Computed values

We ran r2SCAN on PtY4Se2S (P2/m) and found that its N_4d(E_F) of Y in states/(eV·Y atom) is 0.75, its N_5d(E_F) of Pt in states/(eV·Pt atom) is 0.11, its N_4p(E_F) of Se in states/(eV·Se atom) is 0.093 and its N_3p(E_F) of S in states/(eV·S atom) is 0.049.
We ran r2SCAN+rVV10 on CuNaTeSe3 (P2_1/m) and found that its N_3d(E_F) of Cu in states/(eV·Cu atom) is 0.22, its N_5s(E_F) of Te in states/(eV·Te atom) is 0.001, its N_5p(E_F) of Te in states/(eV·Te atom) is 0.082 and its N_4p(E_F) of Se in states/(eV·Se atom) is 0.12.